{"compound": "4H-SiC", "space_group": "P63mc", "system": "Sc on Si's site next to interstitial F, 4H polytype, charge +1, spin 1/2, on the quasi-cubic site of Si, about Cs symmetry, nucleus: Si with 4 C at 1.87 to 1.89 Å, 1.87 Å from the atom with the most spin, mean of 2 alike", "method": "DFT-HSE06", "remark": "the isotropic part lacks core polarization", "principal ²⁹Si hyperfine value (smallest in size) [MHz]": 25.7, "principal ²⁹Si hyperfine value (middle in size) [MHz]": 26.7, "principal ²⁹Si hyperfine value (largest in size) [MHz]": 27.5}
{"compound": "Si-I", "system": "bismuth–vacancy pair (Va_Si–Bi_Si), charge 0, spin 1/2, about Cs symmetry, nucleus: Si with 3 Si at 2.34 to 2.36 Å, with the most spin, mean of 2 alike", "method": "DFT-HSE06", "remark": "the ground state is unsure; may be spin-contaminated; the isotropic part lacks core polarization", "principal ²⁹Si hyperfine value (smallest in size) [MHz]": -233, "principal ²⁹Si hyperfine value (middle in size) [MHz]": -234, "principal ²⁹Si hyperfine value (largest in size) [MHz]": -383}